Q: What does rev-vdW-DF2 give for RhCp(CO)2 adsorbed on Rh(211) (remark: a bond is so stretched that an adsorbate may be little more than its pieces)?
A: The shortest bond from adsorbate Rh to surface Rh is 2.66 Å, the shortest bond from adsorbate C to surface Rh is 1.99 Å, the Rh-H bond length within the adsorbate is 2.00 Å, the longest C-C bond length within the adsorbate is 1.49 Å, the Rh-C bond length within the adsorbate is 2.00 Å and the C-O bond length within the adsorbate is 1.18 Å.